Calculated properties

## Ti3Ni3O8 [R-3m]
PBE results
net magnetic moment μ: 0.29 μB/atom

## Ni2PAsS2(001) surface [P2_1], t_film = 11.3 Å
PET-OMat-S (machine-learned potential) results
surface energy σ: 0.42 J m-2

## AuLiTe4(010) surface [P2/c], t_film = 4.4 Å
PBE+D3(BJ) results
computed band gap: 0.86 eV

## Al2NP(11-20) surface [R3m], t_film = 5.2 Å
HSE06 results
computed band gap: 1.62 eV

## NiAl2(001) surface [Immm], t_film = 16.0 Å
LDA results
electron work function: 4.16 eV

## NbCoPb(110) surface [F-43m], t_film = 6.3 Å
PBEsol results
electron work function: 4.34 eV

## PdNiSi2 [P21]
r2SCAN results
computed band gap: 0.00 eV

## Cs2LiGaHF5 [Cm]
PBEsol results
Voigt–Reuss–Hill shear modulus: 10.20 GPa
Hill-averaged Young's modulus: 26.76 GPa
highest Γ-point phonon frequency of the simulation cell: 1695 cm⁻¹
enthalpy of mixing ΔH_mix from the P-3m1 end members Cs2LiGaF6 and Cs2LiGaH6: -17.04 meV/atom
isotropic Poisson ratio (VRH): 0.311
longitudinal wave velocity of the polycrystalline aggregate: 2.926 km s⁻¹